DD-PBE0 on HSE06 geometries run on MgO (Fm-3m, No. 225), Cu_Mg, charge 0, spin 1/2, about D4h symmetry, nucleus: Mg with 6 O at 2.06 to 2.11 Å, 4.22 Å from the atom with the most spin, mean of 4 alike finished: e²qQ/h for ²⁵Mg = -1.87 MHz, site spin magnetisation (Voronoi-cell integration) = 0.001 electrons